{"formula": "cubic LiTaRuSi", "sg": "No. 216", "xc": "DD-r²SCANH", "calculated energy gap [eV]": 0.95}
{"formula": "trigonal GaAlBP₃", "sg": "No. 156", "case": "+0.75% biaxial strain in the (0001) plane", "xc": "GW (G0W0 from HSE06)", "calculated energy gap [eV]": 2.02}
{"formula": "orthorhombic NbCoPd", "sg": "No. 44", "xc": "DFT-HSE06", "remark": "doubtful", "calculated energy gap [eV]": 0.00}
{"formula": "Zn2SiO4-III", "sg": "Pnma", "case": "+3% shear strain between [001] and [010]", "xc": "DFT (LDA)", "calculated energy gap [eV]": 2.67, "lab value": "unstrained Zn2SiO4 (willemite, R-3): band gap 5.4 eV"}
{"formula": "monoclinic InGa₂BP₄", "sg": "No. 8", "xc": "MS1", "calculated energy gap [eV]": 1.18}
{"formula": "L12 Ni3Fe", "sg": "Pm-3m", "xc": "DFT-HSE06", "calculated energy gap [eV]": 0.00}
{"formula": "monoclinic InGa₂PAs₂", "sg": "No. 8", "xc": "vdW-DF3-opt1", "calculated energy gap [eV]": 0.16}
{"formula": "tetragonal AuPd₂In", "sg": "No. 123", "xc": "DFT-HSE06", "calculated energy gap [eV]": 0.00}
{"formula": "tetragonal GaAlNSb", "sg": "No. 115", "xc": "DFT-PBEsol", "calculated energy gap [eV]": 0.00}
{"formula": "cubic NbIr₃", "sg": "No. 221", "case": "+1% uniaxial strain along [111]", "xc": "DFT (LDA)", "calculated energy gap [eV]": 0.00}
{"formula": "Ba3SrC8", "sg": "C2", "xc": "DFT-HSE06", "calculated energy gap [eV]": 3.43}
{"formula": "hexagonal Zn₄InGaO₇", "sg": "No. 194", "case": "-3.6% biaxial strain in the (11-20) plane", "xc": "PBE0", "calculated energy gap [eV]": 3.53, "lab value": "Zn4InGaO7 (amorphous): optical gap 2.85 eV (298 K, nominal target composition, film Zn content differs, Tauc plot)"}
{"formula": "tetragonal AgIn₂AsSe₂", "sg": "No. 119", "xc": "DFT-HSE06", "calculated energy gap [eV]": 0.57}
{"formula": "palmierite-type Ba₃Nb₂O₈", "xc": "DFT-HSE06", "calculated energy gap [eV]": 6.14}
{"formula": "hexagonal Ta₂WN₃", "sg": "No. 190", "case": "on the lattice of Ta2NbN3", "xc": "HSE03+SOC", "calculated energy gap [eV]": 0.00}
{"formula": "cubic PtSn", "sg": "No. 198", "xc": "DFT-HSE06", "calculated energy gap [eV]": 0.00, "lab value": "PtSn (B8_1, P63/mmc): band gap 0 eV (a metal, no gap)"}
{"formula": "monoclinic SbSeCl", "sg": "No. 12", "xc": "HSE06+D3", "calculated energy gap [eV]": 1.53}
{"formula": "cubic VNb₃", "sg": "No. 225", "case": "on the lattice of TiNb3", "xc": "OFR2", "calculated energy gap [eV]": 0.00}
{"formula": "orthorhombic ZnHOF", "sg": "No. 31", "xc": "DD-r²SCANH", "calculated energy gap [eV]": 7.06, "lab value": "ZnHOF (Pna21): optical gap 3.6 eV (298 K, direct transition assumed, UV-Vis Tauc plot)"}
{"formula": "tetragonal LiCu₂VSe₄", "sg": "No. 111", "xc": "DFT-HSE06", "calculated energy gap [eV]": 1.63}
{"formula": "rhombohedral ordered CaTe₀.₂₅Se₀.₇₅", "sg": "No. 166", "case": "on the lattice of Sr4TeSe3", "xc": "RS-DDH+SOC", "calculated energy gap [eV]": 2.85}
{"formula": "tetragonal ordered Hf₀.₅Zr₀.₅O₂", "sg": "No. 119", "case": "+1.5% biaxial strain in the (001) plane, other dimensions held", "xc": "DFT-HSE06", "calculated energy gap [eV]": 5.55}
{"formula": "monoclinic FrRbAg₂Te₂", "sg": "No. 12", "xc": "HISS", "calculated energy gap [eV]": 1.53}
{"formula": "tetragonal BaAgAl", "sg": "No. 129", "case": "on the lattice of BaAgSn", "xc": "SOGGA", "calculated energy gap [eV]": 0.00}
{"formula": "monoclinic InGaAl₄N₃P₃", "sg": "No. 8", "xc": "WC", "calculated energy gap [eV]": 0.18}
{"formula": "rhombohedral CaMgTe₂", "sg": "No. 166", "case": "-1.2% biaxial strain in the (0001) plane", "xc": "PBEsol+D3(BJ)", "calculated energy gap [eV]": 1.61}
{"formula": "tetragonal ordered Hg₀.₅Mg₀.₅Se₀.₇₅Te₀.₂₅", "sg": "No. 115", "xc": "r²SCANh", "calculated energy gap [eV]": 1.08}
{"formula": "tetragonal W₃Si₄", "sg": "No. 139", "case": "+1.12% shear strain between [110] and [001]", "xc": "DFT-r2SCAN", "calculated energy gap [eV]": 0.00}
{"formula": "tetragonal CdGa₃", "sg": "No. 123", "xc": "DFT-HSE06", "calculated energy gap [eV]": 0.00}
{"formula": "BaAlGaTe4", "sg": "P-42m", "xc": "HISS", "calculated energy gap [eV]": 2.02}
{"formula": "CdZrN2", "sg": "R-3m", "xc": "N12-SX", "calculated energy gap [eV]": 2.75}
{"formula": "tetragonal VNb₂W₃", "sg": "No. 123", "xc": "DFT-HSE06", "calculated energy gap [eV]": 0.00}